Computed values

Ti5Ge3 (P63/mcm) was studied in DFT-r2SCAN, where its free-carrier plasma energy without interband screening equals 2.40 eV, its smallest eigenvalue of the unscreened plasma frequency tensor equals 2.08 eV, its lowest volume plasmon energy Ep equals 18.57 eV, its solar-weighted absorptance of an optically thick sample equals 46 %, its VLT (10 nm film) equals 25 % and its energy width ΔE of the hyperbolic window equals 0.00 eV.
C10H9BrRu (No. 11) was studied in r2SCAN+rVV10 shifted to the HSE06 gap, where its absorption threshold for vertical transitions at α = 1 μm⁻¹ equals 5.14 eV, its computed absorption onset energy minus bandgap equals 0.02 eV, its absorption threshold for vertical transitions at α = 10 μm⁻¹ equals 5.35 eV, its direct optical absorption coefficient α at λ = 589 nm equals 0.00 per μm and its ideal solar cell efficiency for a 0.5 μm thick absorber with direct absorption only equals 0.0 %.
Within DFT-r2SCAN, Fe4Ni15Sb (P4/mmm) is found to have a formation energy per atom of -0.1 eV per atom.
Within DFT-r2SCAN, La2NiPdGe4 (No. 38) is found to have a principal EFG component Vzz at the Ni site of 1.66 ×10²¹ V/m², a η of the EFG at Ni of 0.86, a Ni NQCC (absolute value) of 6.51 MHz and a highest nuclear quadrupole resonance frequency of nickel of 3.64 MHz.
Within DFT-r2SCAN, Y2RuGa2 (C2/m) is found to have a ρλ figure of merit along the worst transport axis of 28.4 ×10⁻¹⁶ Ω m².
Within DFT-r2SCAN, CsCl-type LaZn is found to have a free-carrier plasma energy without interband screening of 4.76 eV, a lowest volume plasmon energy Ep of 9.92 eV, a plasmonic figure of merit −ε′/ε″ at 633 nm of 0.17, a solar-weighted absorptance of an optically thick sample of 37 %, a VLT (10 nm film) of 20 % and an average interband contribution to Im(ε) in the 800–2500 nm range of 29.
Within DFT-r2SCAN, SrPdAuSi2 (I-4m2) is found to have an elastic constant C11 of 167 GPa, an elastic constant C12 of 53.4 GPa, an elastic constant C13 of 76.9 GPa, an elastic constant C33 of 167 GPa, an elastic constant C44 of 57.4 GPa and an elastic constant C66 of 32.2 GPa.
Within DFT-r2SCAN, Cu2Au4Al (No. 139) is found to have a colour parameter L* of 83, a redness (a*) of 3, a b* coordinate in CIELAB colour space of 9 and a chroma C* of 9.
Rb3PuSb2Te6 (No. 12) was studied in r2SCAN+rVV10, where its magnetic moment equals 0.0 μB per atom.
Within DFT-r2SCAN, Hf3Mn2Au (P4/mmm) is found to have an average net Bader charge per Hf atom of 1.11 e, an average net Bader charge per Mn atom of -0.89 e and an average net Bader charge per Au atom of -1.55 e.
Gd2W3O12 (No. 60) was studied in DFT-HSE06, where its computed smallest valence-to-conduction band separation at the same k-point equals 6.23 eV and its computed energy gap including spin-orbit interaction equals 6.15 eV.
Within DFT-r2SCAN, LaNiCuGa (No. 160) is found to have a formation energy per atom of -0.4 eV per atom.
K2PtC2 (P-3m1) was studied in DFT-r2SCAN, where its elastic constant C11 equals 42.1 GPa, its elastic constant C12 equals 19.3 GPa, its elastic constant C13 equals 10.0 GPa, its elastic constant C33 equals 352 GPa, its elastic constant C44 equals 6.2 GPa and its elastic constant C14 equals -3.4 GPa.
Hf3Rh2Zn3 (No. 189) was studied in DFT-r2SCAN, where its real relative permittivity (n² − k²) at 633 nm equals -6.3 and its Im(ε) at 633 nm equals 16.
NbCoRhPt (No. 47) was studied in DFT-r2SCAN, where its maximum sphere-projected spin moment equals 1.65 Bohr magnetons.
Cm6TeO12 (No. 148) was studied in DFT-HSE06, where its computed smallest valence-to-conduction band separation at the same k-point equals 3.19 eV and its computed energy gap including spin-orbit interaction equals 2.72 eV.
Within DFT-HSE06, CdInGaTe2Se2 (No. 5) is found to have a computed smallest valence-to-conduction band separation at the same k-point of 1.80 eV, a computed energy gap including spin-orbit interaction of 1.62 eV and a computed spin-orbit-corrected direct band-gap energy of 1.62 eV.
Within DFT-r2SCAN, YNiAl3 (No. 62) is found to have an energy width ΔE of the hyperbolic window of 0.00 eV and an average interband contribution to Im(ε) in the 800–2500 nm range of 33.
Within DFT-HSE06, TaO2Cl (No. 63) is found to have a computed energy band gap of 3.6 eV.
Na2C2O4N8·3H2O (C2) was studied in DFT-r2SCAN, where its average net Bader charge per Na atom equals 0.90 e, its average net Bader charge per C atom equals 1.50 e, its average net Bader charge per O atom equals -0.87 e, its average net Bader charge per N atom equals -0.30 e and its average net Bader charge per H atom equals 0.62 e.
Within r2SCAN+rVV10, RbSb (No. 14) is found to have a ΔE(VB1–VB2) of 0.00 eV.
BaCoNb2O8 (No. 2) was studied in r2SCAN+U shifted to the HSE06 gap, where its long-wavelength index of refraction equals 2.13, its electronic dielectric constant equals 4.56, its refractive index at 589 nm equals 2.25, its long-wavelength Δn equals 0.210, its birefringence value (Δn) at λ = 589 nm equals 0.281 and its Abbe number equals 11.
Cs2KI3 (P-3m1) was studied in r2SCAN+rVV10, where its ratio of bulk to shear moduli (K/G) equals 2.26, its longitudinal sound velocity equals 2.27 km/s, its transverse sound velocity equals 1.20 km/s, its average acoustic velocity equals 1.34 km/s, its Debye temperature equals 107 K and its theoretical minimum κL equals 0.19 W/m·K.
Within DFT-r2SCAN, La3Ir2Cu3 (Cmcm) is found to have a free-carrier plasma energy without interband screening of 1.97 eV, a smallest eigenvalue of the unscreened plasma frequency tensor of 1.79 eV, a lowest volume plasmon energy Ep of 11.73 eV, a solar-weighted absorptance of an optically thick sample of 45 %, a VLT (10 nm film) of 22 % and an energy width ΔE of the hyperbolic window of 0.00 eV.